DFT results

crystal	symmetry	system	functional	remark	result
InB3Sb2As2	Cm	-	PBEsol	-	density of states within about 0.2 eV of the Fermi level 0.180 states/eV per atom
GaAuCaBa	R3m	-	M06-SX	-	density of states within about 0.2 eV of the Fermi level 0.482 states/eV per atom
Ti4GeSi	I422	-	HSE06	-	density of states within about 0.2 eV of the Fermi level 0.367 states/eV per atom
In2AlSe2P2	C2/m	-	r2SCAN	-	density of states within about 0.2 eV of the Fermi level 0.384 states/eV per atom
NbTa2CN2	Pm	strained +3% in shear between [100] and [010]	HISS+SOC	-	density of states within about 0.2 eV of the Fermi level 0.163 states/eV per atom; energy relative to the unstrained cell 5.652 meV/atom; shear stress 5.222 GPa
C54 titanium disilicide	-	+2.4% uniaxial strain parallel to [100]	rSCAN	-	density of states within about 0.2 eV of the Fermi level 0.342 states/eV per atom
titanium monoaluminide (TiAl)	P4/mmm	-	LDA	-	density of states within about 0.2 eV of the Fermi level 0.946 states/eV per atom
Au2LaSi2	I4/mmm	-	PBEsol+SOC	-	density of states within about 0.2 eV of the Fermi level 0.272 states/eV per atom
GaMnO3	P6_3/mmc	fixed NiGaO3 cell	PBEsol+SOC	-	density of states within about 0.2 eV of the Fermi level 0.269 states/eV per atom; largest spin moment on one atom 3.726 μB; largest orbital moment on one atom, in size 0.015 μB
AlIr2ZrY	I-4m2	+2.4% uniaxial strain parallel to [001]	LDA (VWN)	-	density of states within about 0.2 eV of the Fermi level 0.715 states/eV per atom
GaFe7	Fm-3m	-	LDA	-	density of states within about 0.2 eV of the Fermi level 1.344 states/eV per atom; spin polarisation near the Fermi level -6.65 %; largest spin moment on one atom 2.264 μB
Al4ZnTi5	P4/mmm	-	LDA	-	density of states within about 0.2 eV of the Fermi level 0.935 states/eV per atom
ZnPdLaGe2	I-4m2	-	r2SCAN	-	density of states within about 0.2 eV of the Fermi level 0.243 states/eV per atom
MgMnPt4Au2N2	I4/mmm	-	AM05	not the ground state	density of states within about 0.2 eV of the Fermi level 0.398 states/eV per atom; spin polarisation near the Fermi level -2.69 %; largest spin moment on one atom 3.345 μB
Al5Cd	P-1	-	PBEsol	doubtful: the cells may differ in a second way, such as a distortion that only some of them made, so their differences needn't come from the stated change	density of states within about 0.2 eV of the Fermi level 0.345 states/eV per atom; Drude plasma energy (mean over directions) 10.11 eV; resistivity times mean free path, ρλ (mean over directions) 6.516 10⁻¹⁶ Ω m²
Pt2YCa	P4/mmm	-	HSEsol+SOC	-	density of states within about 0.2 eV of the Fermi level 0.387 states/eV per atom; mean Fermi velocity 6.876 10⁵ m/s